DFT results

formula; case; theory; remark; reaction energy of the ligand's uptake [eV]
fluorinated m-HfO2(-111) with 18.3 F/nm²; "reaction Hf(OCH3)3* + F* + CH3OH(g) → Hf(OCH3)4* + HF(g) at a top Hf atom (originally bonded to 6 F; already out on the surface, 6.3 Å from its lattice site), rebuilt surface geometry, in-plane cell area 1.31 nm²"; ωB97M-V//r²SCAN+rVV10; "not checked against measurements; includes a rearrangement of the surface; the surface has many rebuilt forms, and lower ones may exist; the surface is metastable, as it has a lower form"; 0.18
HfF4(-111) slab; reaction HfCl* + F* + HCl(g) → HfCl2* + HF(g) at a top Hf atom (originally bonded to 6 F), cell area 1.78 nm²; ωB97M-V//r²SCAN+rVV10; not checked against measurements; 0.21
α-AlF3(01-12) with one extra AlF3 formula unit; reaction Al* + en(g) → Al(en)* (en = ethylenediamine) at the added Al atom (originally bonded to 5 F), cell area 1.92 nm²; RPBE//r²SCAN+rVV10; not checked against measurements; -2.19
β-ZrF4(100) with one added ZrF4 unit; reaction Zr* + F* + CH3COOH(g) → Zr(CH3COO)* + HF(g) at the added Zr atom (originally bonded to 6 F), 1.54 nm² cell; r²SCAN+rVV10; not checked against measurements; -0.61
amorphous form of GaF3; reaction Ga(C2H5)2* + F* + Zn(C2H5)2(g) → Ga(C2H5)3* + ZnF(C2H5)(g) at a top Ga atom (originally bonded to 5 F), cell area 1.39 nm²; rev-vdW-DF2//r²SCAN+rVV10; "not checked against measurements; a state may be metastable; one site of one small amorphous model"; 0.19
amorphous HfOF2; reaction Hf(NMe2)2* + F* + Ga(NMe2)3(g) → Hf(NMe2)3* + GaF(NMe2)2(g) at a top Hf atom (originally bonded to 6 F), 1.39 nm² cell; r²SCAN+rVV10; "not checked against measurements; one site of one small amorphous model"; 0.46
LaF3(0001); reaction La(NH2)2* + F* + NH3(g) → La(NH2)3* + HF(g) at a top La atom (originally bonded to 9 F), 1.33 nm² cell; RPBE//r²SCAN+rVV10; "not checked against measurements; a state may be metastable"; 1.85
SnF4(001) slab; reaction SnH2* + F* + H2(g) → SnH3* + HF(g) at a top Sn atom (originally bonded to 6 F), cell area 1.65 nm²; rev-vdW-DF2//r²SCAN+rVV10; "not checked against measurements; a state may be metastable"; 0.95